Computed values

atomic O adsorbed on bare NiSi(010), in the setting Pnma, whose b is the shortest axis, adsorbate density 0.89 nm^-2; RPA@PBEsol//r2SCAN+rVV10 (remark: not checked against measurements; the thin slab distorts; the surface is metastable, as it has a lower form; a bond of the surface opens); adsorption energy E_ads (negative = exothermic) -5.90 eV
formation of MoF5* and NH3* from Mo(NH3)F5* on the Mo/N-terminated (001) facet of β-phase Mo2N; harmonic transition-state theory on rev-vdW-DF2 (remark: this method missed its lab check on barriers; the program warned about an electronic state; a lower minimum than the products' lies just after the saddle); 300 °C reverse rate constant per site at unit coverages, log10(k/s⁻¹) -1.2